Simulation summary

[r2SCAN meta-GGA] intermetallic Ca2Pd2Cu in Immm, orthorhombic: Pd 4d orbital occupancy per atom = 9.6, DOS-weighted average of E − EF over occupied Pd 4d states = -3.01 eV, Cu 3d orbital occupancy per atom = 9.8, DOS-weighted average of E − EF over occupied Cu 3d states = -2.55 eV
[r2SCAN meta-GGA] intermetallic Mn3Au5 in P4/mmm, tetragonal: Mn 3d orbital occupancy per atom = 5.5, DOS-weighted average of E − EF over occupied Mn 3d states = -3.33 eV, Au 5d orbital occupancy per atom = 9.7, DOS-weighted average of E − EF over occupied Au 5d states = -4.83 eV
[r²SCAN+rVV10] C19H18O2 in P21: C 2p orbital occupancy per atom = 2.8, centroid of the occupied C 2p PDOS (E_VBM = 0) = -4.22 eV, H 1s orbital occupancy per atom = 0.7, centroid of the occupied H 1s PDOS (E_VBM = 0) = -5.07 eV, O 2p orbital occupancy per atom = 4.6, centroid of the occupied O 2p PDOS (E_VBM = 0) = -3.25 eV
[r2SCAN meta-GGA] Eu2CmTaO6 in P2_1/c, monoclinic: Eu 5d orbital occupancy per atom = 0.8, centroid of the occupied Eu 5d PDOS (E_VBM = 0) = -5.77 eV, Eu 4f orbital occupancy per atom = 6.9, centroid of the occupied Eu 4f PDOS (E_VBM = 0) = -0.12 eV, Cm 6d PDOS per atom integrated over occupied states = 1.2, centre of the filled Cm 6d band with respect to the valence band maximum = -6.06 eV